DFT results

According to DFT-PBEsol, the point defect Au_In (site 1 of 2) in bixbyite In2O3 (space group Ia-3) (substituted fraction x = 1/16) has a substitutional energy of 5.16 eV.

At the r2SCAN+SOC level, CuIrS2 (space group R-3m) shows a V/N of 18.4 Å³/atom.

At the DFT-HSE06 level, the point defect Ir_Pt in LaPtAl (space group Pnma) (substituted fraction x = 1/8) (remark: doubtful: it includes the strain energy of another functional's geometry) shows a substitutional energy of 0.61 eV.

At the DFT-r2SCAN level, the (10-10) surface of CoAuCuSn3 (space group P-3m1) (10.6 Å film) shows a surface energy per unit area of 0.98 J m⁻².

At the rev-vdW-DF2 level, As substituting for Si (next to 4 Mo, 6 Si and 2 W) in W2TiMoSi4 (space group Pmm2) (1 in 16) shows a near-Fermi-level density of states (DOS, window half-width ≈ 0.4 eV) of 0.515 states/eV per atom.

At the DFT-PBEsol level, Au2In (space group Cmc21) shows a lowest zone-centre optic mode frequency (negative when imaginary) of 38.42 cm-1.

According to r2SCAN+rVV10, W2STe3 (space group Pmn21) has a calculated largest energy gap near the Fermi level of 0.758 eV and a calculated electronic gap between occupied and empty levels of 0.758 eV.

At the rVV10 level, a vanadium dopant on a molybdenum site (site 1 of 3) in WMo3SSe7 (space group P3m1) (substituted fraction x = 1/12) shows a lattice parameter a of 3.340 Å, a c lattice constant of 25.95 Å, an average distance from the dopant site to its 6 nearest neighbors of 2.516 Å and a change in cell volume per atom of -0.377 %.

According to MACE-MPA-0 (machine-learned potential), the point defect Al_Ti in a sheet of HfTi2Te6 (substituted fraction x = 1/8) has a substitutional energy of 1.59 eV.

According to MACE-MPA-0 (machine-learned potential), Ag3Cu (space group R-3m) has a C44 of 24.10 GPa, a Poisson's ratio (Voigt–Reuss–Hill average) of 0.358, a longitudinal sound velocity vl (polycrystalline) of 3.634 km s⁻¹, a polycrystalline transverse sound velocity of 1.708 km s⁻¹ and a Debye temperature from elastic constants of 224.2 K.

At the optB88-vdW level, the point defect Nb_Zr in Zr4CoAg (space group P4/mcc) (substituted fraction x = 1/16) shows a calculated electronic gap between occupied and empty levels of 0.000 eV.

At the r2SCAN+rVV10 level, the point defect W_Sn (5-fold site) in ZrSnS3Se (space group P1) (substituted fraction x = 1/4) shows a near-Fermi-level density of states (DOS, window half-width ≈ 0.4 eV) of 0.161 states/eV per atom.

At the DFT-r2SCAN level, Pt substituting for Ni (next to 12 Ni) in CrNi3 (space group P4/mmm) (1 in 27) shows a near-Fermi-level density of states (DOS, window half-width ≈ 0.4 eV) of 1.344 states/eV per atom.

At the DFT-PBEsol level, the point defect Re_Mn in NbMnRu2 (space group P4/mmm) (substituted fraction x = 1/8) shows a substitutional energy of 0.89 eV.

According to DFT-PBEsol, the point defect v_In^{0} in La3In4Ge (space group I4/mcm) (32-atom supercell, referenced to the pure elements) has a ΔEf of 1.49 eV.

According to DFT-PBEsol, the (11-20) face of δ-Pd2Al3 (8.4 Å thick film) has a surface energy per unit area of 1.54 J m⁻².

At the LAK level, the point defect v_Ti^{0} (site 1 of 2) in Ti4GaC2S (space group P-6m2) (32-atom supercell, referenced to the pure elements) (remark: doubtful: it includes the strain energy of another functional's geometry) shows a ΔEf of 4.21 eV.

At the DFT-PBEsol level, the point defect Nb_Ti in TiRhZn (space group P-3m1) (substituted fraction x = 1/12) shows a substitutional energy of 0.98 eV.

According to DFT-r2SCAN, the (10-11) surface of In3Se2 (space group R-3m) (7.0 Å film) has an average nearest-neighbor distance of 2.769 Å, a separation of the film's two opposite outermost atomic planes of 6.128 Å and a minimum nearest-neighbour distance of 2.703 Å.

At the DFT-HSE06 level, a freestanding sheet of Ta2CrSe6 (space group C2/m) (layer number N = 1) shows a vacuum work function of 4.93 eV.

At the HSEsol level, the point defect Hg_In (site 1 of 2) in Pd3InAs (space group P1) (substituted fraction x = 1/6) shows a near-Fermi-level density of states (DOS, window half-width ≈ 0.4 eV) of 0.298 states/eV per atom.

At the HISS level, the (010) face of CoCuInBi (space group Pmc21) (5.5 Å thick film) shows a near-Fermi-level density of states (DOS, window half-width ≈ 0.2 eV) of 0.254 states/eV per atom and a max. atomic spin moment ms of 1.919 μ_B.

At the DFT-r2SCAN level, La5Si3O (space group P63/mcm) shows a lattice parameter a of 8.946 Å and a c lattice constant of 6.724 Å.

According to DFT-HSE06, the (010) face of Fe4Co (space group Fmmm) (5.9 Å thick film) has a calculated E_gap of 0.00 eV.

At the DFT-HSE06 level, the (100) surface of In8Sn3 (space group C2/m) (5.1 Å film) shows a calculated E_gap of 0.00 eV.

According to optB88-vdW, the (10-10) face of Sc2Ni3Zn (space group P63/mmc) (8.6 Å thick film) has a near-Fermi-level density of states (DOS, window half-width ≈ 0.2 eV) of 0.787 states/eV per atom.

At the DFT-r2SCAN level, the (001) face of TaPt (space group Pmma) (10.0 Å thick film) shows a calculated E_gap of 0.00 eV. Experimentally, bulk TaPt (phase not stated) has a band gap of 0 eV (a metal, no gap).

At the DFT-PBEsol level, the (11-20) face of GeSi5C2 (space group P3m1) (6.7 Å thick film) shows a surface energy per unit area of 0.72 J m⁻².

At the mBEEF level, the point defect v_Ga^{0} in Mn2FeGa (space group Fm-3m) (32-atom supercell, referenced to the pure elements) (remark: doubtful: it includes the strain energy of another functional's geometry) shows a ΔEf of 2.76 eV.

According to DFT-r2SCAN, the point defect Pd_Co (site 1 of 3) in NbWCo4 (space group P-3m1) (substituted fraction x = 1/24) has a lattice parameter a of 4.682 Å, a c lattice constant of 7.723 Å, an average distance from the dopant site to its 6 nearest neighbors of 2.454 Å and a change in cell volume per atom of 1.350 %.

At the DFT (LDA) level, the (11-20) face of Ti2RhNiSb2 (space group R3m) (10.5 Å thick film) shows a near-Fermi-level density of states (DOS, window half-width ≈ 0.2 eV) of 0.515 states/eV per atom, a spin polarisation near the Fermi level of 8.48 % and a max. atomic spin moment ms of 0.392 μ_B.

At the DFT-PBEsol level, the point defect v_Ba^{0} (4-fold site) in BaSn2O3 (space group C2) (36-atom supercell) shows a mean outward displacement of first-shell atoms from the defect site of 0.080 Å and a largest host-atom relaxation distance of 0.766 Å.